Simulation summary

| Formula | Functional | Remark | Result |
|---|---|---|---|
| a-Al0.53Mg0.47OxNy (N/(N+O) = 0.07) | r²SCAN+rVV10 | a learned potential made the glass | harmonic vibrational heat capacity per unit mass at 500 K 1.05 J g⁻¹ K⁻¹; harmonic vibrational heat capacity per unit mass at 600 K 1.10 J g⁻¹ K⁻¹ |
| amorphous P12Se88 | r²SCAN+rVV10 | a learned potential made the glass | harmonic vibrational heat capacity per unit mass at 100 K 0.234 J g⁻¹ K⁻¹; harmonic vibrational heat capacity per unit mass at 150 K 0.277 J g⁻¹ K⁻¹; harmonic vibrational heat capacity per unit mass at 200 K 0.299 J g⁻¹ K⁻¹; harmonic vibrational heat capacity per unit mass at 250 K 0.312 J g⁻¹ K⁻¹; harmonic vibrational heat capacity per unit mass at room temperature 0.320 J g⁻¹ K⁻¹; harmonic vibrational heat capacity per unit mass at 400 K 0.329 J g⁻¹ K⁻¹ |
| a-Zr0.51Ba0.28Ti0.21O1.72 | r²SCAN+rVV10 | a learned potential made the glass | harmonic vibrational heat capacity per unit mass at 100 K 0.189 J g⁻¹ K⁻¹; harmonic vibrational heat capacity per unit mass at 150 K 0.279 J g⁻¹ K⁻¹; harmonic vibrational heat capacity per unit mass at 200 K 0.347 J g⁻¹ K⁻¹; harmonic vibrational heat capacity per unit mass at 250 K 0.396 J g⁻¹ K⁻¹; harmonic vibrational heat capacity per unit mass at room temperature 0.432 J g⁻¹ K⁻¹; harmonic vibrational heat capacity per unit mass at 400 K 0.476 J g⁻¹ K⁻¹ |
| a-As17Ge45Se38 | r²SCAN+rVV10 | a learned potential made the glass | harmonic vibrational heat capacity per unit mass at 100 K 0.223 J g⁻¹ K⁻¹; harmonic vibrational heat capacity per unit mass at 150 K 0.271 J g⁻¹ K⁻¹; harmonic vibrational heat capacity per unit mass at 200 K 0.294 J g⁻¹ K⁻¹; harmonic vibrational heat capacity per unit mass at 250 K 0.306 J g⁻¹ K⁻¹; harmonic vibrational heat capacity per unit mass at room temperature 0.313 J g⁻¹ K⁻¹; harmonic vibrational heat capacity per unit mass at 400 K 0.321 J g⁻¹ K⁻¹ |
| amorphous HfO2–Ta2O5–La2O3 (57.1 mol% HfO2, 25 mol% Ta2O5, 17.9 mol% La2O3) | r²SCAN+rVV10 | a learned potential made the glass | harmonic vibrational heat capacity per unit mass at 100 K 0.129 J g⁻¹ K⁻¹; harmonic vibrational heat capacity per unit mass at 150 K 0.187 J g⁻¹ K⁻¹; harmonic vibrational heat capacity per unit mass at 200 K 0.231 J g⁻¹ K⁻¹; harmonic vibrational heat capacity per unit mass at 250 K 0.264 J g⁻¹ K⁻¹; harmonic vibrational heat capacity per unit mass at room temperature 0.288 J g⁻¹ K⁻¹; harmonic vibrational heat capacity per unit mass at 400 K 0.319 J g⁻¹ K⁻¹ |
| a-Hf0.8Al0.2OxNy (N/(N+O) = 0.48) | r²SCAN+rVV10 | a learned potential made the glass | harmonic vibrational heat capacity per unit mass at 100 K 0.113 J g⁻¹ K⁻¹; harmonic vibrational heat capacity per unit mass at 150 K 0.167 J g⁻¹ K⁻¹; harmonic vibrational heat capacity per unit mass at 200 K 0.211 J g⁻¹ K⁻¹; harmonic vibrational heat capacity per unit mass at 250 K 0.245 J g⁻¹ K⁻¹; harmonic vibrational heat capacity per unit mass at room temperature 0.271 J g⁻¹ K⁻¹; harmonic vibrational heat capacity per unit mass at 400 K 0.305 J g⁻¹ K⁻¹ |
| a-B26C48N26 (mass density 2.574 g cm⁻³) | r²SCAN+rVV10 | a learned potential made the glass | harmonic vibrational heat capacity per unit mass at 100 K 0.137 J g⁻¹ K⁻¹; harmonic vibrational heat capacity per unit mass at 150 K 0.292 J g⁻¹ K⁻¹; harmonic vibrational heat capacity per unit mass at 200 K 0.465 J g⁻¹ K⁻¹; harmonic vibrational heat capacity per unit mass at 250 K 0.637 J g⁻¹ K⁻¹; harmonic vibrational heat capacity per unit mass at room temperature 0.800 J g⁻¹ K⁻¹; harmonic vibrational heat capacity per unit mass at 400 K 1.08 J g⁻¹ K⁻¹ |
| a-Zr0.66Al0.22Ti0.12O1.89 | r²SCAN+rVV10 | a learned potential made the glass | harmonic vibrational heat capacity per unit mass at 500 K 0.621 J g⁻¹ K⁻¹; harmonic vibrational heat capacity per unit mass at 600 K 0.645 J g⁻¹ K⁻¹ |